NaYMgWO$_{6}$ (No. 4) / r²SCAN / average Na Bader charge: 0.89 e / average Y Bader charge: 2.25 e / average Mg Bader charge: 1.77 e / average W Bader charge: 3.12 e / average O Bader charge: -1.34 e
TlMn$_{3}$S$_{5}$ (No. 2) / r²SCAN / average Tl Bader charge: 0.66 e / average Mn Bader charge: 1.32 e / average S Bader charge: -0.93 e
CsAcGeS$_{4}$ (No. 11) / r²SCAN+rVV10 / average Cs Bader charge: 0.84 e / average Ac Bader charge: 2.11 e / average Ge Bader charge: 1.39 e / average S Bader charge: -1.08 e
YZr$_{2}$P$_{3}$ (No. 71) / r²SCAN / average Y Bader charge: 1.75 e / average Zr Bader charge: 1.79 e / average P Bader charge: -1.78 e